Simulation summary

| Crystal | Space group | Theory | Shear modulus [GPa] | Young's modulus [GPa] | Poisson ratio | Density [g/cm³] | Hydrostatic bulk modulus [GPa] | Universal anisotropy index |
|---|---|---|---|---|---|---|---|---|
| Ti3Co2Ga3 | P-62m | r2SCAN meta-GGA | 84.3 | 212 | 0.26 | 6.87 | 144 | 0.12 |
| Al2SiS | I-42d | r2SCAN meta-GGA | 38.4 | 97.7 | 0.27 | 2.19 | 71.5 | 0.62 |
| SrAu4Te | F-43m | r2SCAN meta-GGA | 22.7 | 62.8 | 0.39 | 12.6 | 92.6 | 0.11 |
| MgNbAu2 | P4/mmm | r2SCAN meta-GGA | 47.5 | 127 | 0.34 | 12.2 | 131 | 1.7 |
| Sr2ZnBiN | P2_1/m | r2SCAN+rVV10 | 30.8 | 76.1 | 0.24 | 6.05 | 47.0 | 0.28 |
| Sr2Ca6Au | Fm-3m | r2SCAN meta-GGA | 7.5 | 19.8 | 0.31 | 2.64 | 17.5 | 2.4 |
| Sc3SiN | Cmcm | r2SCAN meta-GGA | 83.0 | 201 | 0.21 | 3.58 | 114 | 0.20 |
| Sc3Te2 | Pnma | r2SCAN meta-GGA | 45.2 | 113 | 0.25 | 5.43 | 74.7 | 0.18 |
| Ni12AlSi3 | P4/mmm | r2SCAN meta-GGA | 117 | 301 | 0.28 | 8.03 | 230 | 0.38 |
| HfV2Al4 | I4/mmm | r2SCAN meta-GGA | 98.7 | 235 | 0.19 | 5.83 | 125 | 0.27 |
| Ca3Cr2O7 | Cmc21 | r2SCAN+U | 83.2 | 214 | 0.28 | 4.13 | 165 | 0.15 |
| Rb8Sb2Se | Immm | r2SCAN+rVV10 | 6.9 | 17.6 | 0.28 | 3.56 | 13.1 | 0.70 |
| Zr2FeSi2 | C2/m | r2SCAN meta-GGA | 95.6 | 236 | 0.23 | 6.00 | 146 | 0.43 |
| H5As3O10 | P-1 | r2SCAN+rVV10 | 21.7 | 53.0 | 0.22 | 3.63 | 27.8 | 3.8 |
| HfMnRh4Zn2 | P4/mmm | r2SCAN meta-GGA | 80.1 | 211 | 0.32 | 11.2 | 192 | 0.63 |
| Sr2IrC | I-42d | r2SCAN meta-GGA | 26.8 | 68.4 | 0.28 | 5.57 | 40.0 | 9.2 |
| Ca2Ag3Ga | Cm | r2SCAN meta-GGA | 18.2 | 49.3 | 0.35 | 5.83 | 54.8 | 0.34 |
| La2InAl3 | Fmmm | r2SCAN meta-GGA | 46.5 | 112 | 0.20 | 4.92 | 59.1 | 0.33 |
| ordered Ba0.5Sr0.5Sn | Amm2 | r2SCAN meta-GGA | 20.3 | 50.5 | 0.24 | 5.12 | 32.7 | 0.39 |
| Sc4SiTe3 | I4/mmm | r2SCAN meta-GGA | 41.2 | 103 | 0.25 | 5.02 | 67.0 | 0.77 |
| BaAg2GeTe3Se | P1 | r2SCAN+rVV10 | 11.5 | 30.6 | 0.32 | 6.01 | 25.3 | 1.8 |
| Ca7Pd2Au2 | Imm2 | r2SCAN meta-GGA | 16.1 | 42.6 | 0.32 | 4.83 | 40.2 | 0.56 |
| C4H8N2O3 | P2_1 | r2SCAN+rVV10 | 13.3 | 34.4 | 0.29 | 1.66 | 23.2 | 3.5 |
| Pd5Sn | Cmmm | r2SCAN meta-GGA | 49.1 | 135 | 0.37 | 11.5 | 172 | 1.3 |